Computed values

wurtzite GaN (P6₃mc), As_N–Fe_Ga pair, charge 0, spin 5/2, about C3v symmetry, nucleus: Ga with 4 N at 1.96 to 1.97 Å, 5.62 Å from the atom with the most spin
functional: HSE06 hybrid DFT
remark: the isotropic part lacks core polarization
principal value of A(⁶⁹Ga) closest to zero: -2.63 MHz
⁶⁹Ga A-tensor eigenvalue of intermediate magnitude: -3.08 MHz
principal value of A(⁶⁹Ga) with the greatest magnitude: -3.08 MHz

β-Ga₂O₃ (C2/m), Li_Ga–Zr_Ga pair, charge +1, spin 1, on the Ga site with 4 O at a mean 1.84 Å and the Ga site with 6 O at a mean 2.00 Å, about C1 symmetry
functional: DD-PBE0 on HSE06 geometries
total gallium spin population: -0.04 electrons
total lithium spin population: 0.00 electrons
total oxygen spin population: 2.04 electrons
total zirconium spin population: 0.00 electrons

reaction AlH(CH₃)₂* → AlH(CH₃)* + CH₃* on Al/Sc-terminated Al₃Sc(111) precovered with 8.6 Br per nm², in-plane cell area 1.16 nm²
functional: optB88-vdW//rev-vdW-DF2
remark: the same calculation in rev-vdW-DF2 missed its lab check on clean surfaces' barriers; an adsorbed state may be short-lived; no saddle, and the path may rise further
maximum energy along the proposed path relative to the separately adsorbed products: 1.01 eV

zinc blende Al0.67Sc0.33N with Zn on 2.08% of the cation sites and O on 2.08% of the anion sites, stress-free, one quasi-random Al31Sc16ZnN47O cell
functional: r²SCAN+rVV10
effective coordination number of aluminum: 4.0
mean bond distance of Al to its bonded neighbours: 1.909 angstrom
effective coordination number of scandium: 4.0
mean bond distance of Sc to its bonded neighbours: 2.070 angstrom
effective coordination number of zinc: 3.7
mean bond distance of Zn to its bonded neighbours: 2.022 angstrom

gallium zinc oxide (amorphous, 5 Ga per 1 Zn), O atom (bonded to 3 Ga; 3.28 Å from the defect) at interstitial H (charge -1; as a hydroxyl; nearest metals Zn at 2.5 Å, Ga at 2.5 Å, Ga at 2.5 Å, Ga at 2.6 Å and Ga at 2.8 Å)
functional: r2SCAN meta-GGA
remark: not checked against measurements; a learned potential made the glass; metals trap two of the electrons; includes a lasting rearrangement of the glass; without the cell's charged background, about 0.2 eV higher per unit of positive charge; with the core hole its sign may differ
O 1s binding energy shift in the initial-state approximation, relative to the O mean in the pristine film: -0.08 eV
initial-state O 1s core-level shift (CLS) from the same atom's binding energy in the pristine structure: 0.12 eV

bare rutile TiO₂(110), reaction H2S → SH* + H* (dissociative adsorption), A = 1.15 nm² per surface cell
functional: HSE06-D3(BJ)//r²SCAN+rVV10
remark: r2SCAN+rVV10 missed its lab check on barriers; sensitive to the slab's thickness
forward reaction barrier from the adsorbed state: 0.14 eV
transition state energy with respect to the isolated reactants: -0.75 eV
reverse activation barrier Ea(rev): 0.39 eV

Ru(0001) (clean), band of the antisymmetric deformation of CH3 bonded to N (the lower in wavenumber of 2 such; 2 modes per cell) at the reacting site after the step Ti(NMe2)4 → Ti(NMe2)3* + NMe2*, in-plane cell area of 1.0 nm²
functional: r²SCAN+rVV10
remark: such values missed their lab check in r2SCAN+rVV10; the product may have lower forms
intensity-weighted mean harmonic frequency: 1379 cm-1
harmonic vibrational frequency upon H-to-D isotopic substitution: 991 cm-1

ordered AlSb₀.₁₂₅As₀.₈₇₅ (F4̄3m), point defect Nb_Al, ordered alloy, 16e site, 4 As neighbours at a mean 2.48 Å, most favourable growth conditions, Δμ_Nb = -0.73 eV and Δμ_Al = -0.4 eV relative to the elements
functional: r²SCAN with HSE06 band edges
remark: not checked against measurements
formation energy (charge +2, Fermi level at VBM): 1.78 eV
formation energy (charge +1, Fermi level at VBM): 1.83 eV
formation energy (charge 0, Fermi level at VBM): 2.31 eV
formation energy (charge -1, Fermi level at VBM): 4.25 eV
E_form (EF at midgap): 2.31 eV

gallium zinc oxide (amorphous, 2 Ga per 1 Zn), O atom (of those within 4 Å) whose 1s level changes most at an O vacancy (charge 0)
functional: LAK with a full core hole on r²SCAN geometries
remark: such values missed their lab check; a learned potential made the glass; some sites include a lasting rearrangement of the glass
O K-edge XAS onset shift vs. the same atom without the defect (mean of the 11 sites with 2 Ga and 1 Zn nearest neighbors): -0.31 eV
O K-edge XANES onset-energy shift relative to the defect-free host at the same atom, averaged over the 13 sites coordinated by 3 Ga: -0.46 eV
O K-edge XAS onset shift vs. the same atom without the defect (mean of the 3 sites with 1 Ga and 3 Zn nearest neighbors): -0.15 eV
average shift in the center of gravity of the O K-edge absorption spectrum relative to the same atom without the defect (32 sites): 0.03 eV
first-moment (centroid) shift ΔE of the O K-edge absorption versus the same atom in the defect-free host, lowest of 32 sites: -0.34 eV
O K-edge absorption centroid shift relative to the same atom without the defect, maximum over 32 sites: 0.38 eV

amorphous In-Ga-Zn oxide (In:Ga:Zn = 5:1:6), Zn atom (neighbours O at 1.92, 1.94 and 1.97 Å; H at 1.86 Å; nearest metal Zn at 2.95 Å; 1.86 Å from the defect) at an O vacancy holding one H (charge 0; as H on metal; the missing O was bonded to 2 In and 2 Zn; nearest metals In at 1.6 Å, In at 2.1 Å, Zn at 2.3 Å, Zn at 3.1 Å and Zn at 3.5 Å)
functional: LAK on r²SCAN geometries
remark: a learned potential made the glass; it may ionize in a larger cell; this form is never the stable one in HSE06
s-orbital spin population in the atom's PAW sphere: 0.005 electrons
p-projected spin density integrated over the atomic PAW sphere: 0.010 electrons
d-projected spin population within the atomic PAW sphere: 0.005 electrons

indium gallium oxide (amorphous, 1 In per 2 Ga), O atom (bonded to 2 In and 1 Ga; 3.87 Å from the defect) at an O vacancy (charge 0; the missing O was bonded to 3 Ga; nearest metals Ga at 1.6 Å, Ga at 2.0 Å, Ga at 2.1 Å, In at 3.3 Å and Ga at 3.4 Å)
functional: HSE06 on r²SCAN geometries
remark: such values missed their lab check; a learned potential made the glass; includes a lasting rearrangement of the glass; the sign means little, as η is near 1
C_Q(¹⁷O): 4.18 MHz

amorphous In-Ga-Zn-O (In:Ga:Zn = 3:1:1), In atom (bonded to 4 O and 1 H; to 5 O without the defect; 1.97 Å from the defect) at an O vacancy holding one H (charge -1; as H on metal; the missing O was bonded to 3 In and 1 Zn; nearest metals In at 2.0 Å, Zn at 2.2 Å, In at 2.3 Å, In at 2.3 Å and Ga at 3.0 Å)
functional: HSE06 on r²SCAN geometries
remark: such values missed their lab check, which had only other elements; a learned potential made the glass; it may ionize in a larger cell; metals trap two of the electrons, and in HSE06 such forms are almost never as stable as charge +1; includes a lasting rearrangement of the glass; the sign means little, as η is near 1
¹¹⁵In quadrupolar coupling constant C_Q: 197 MHz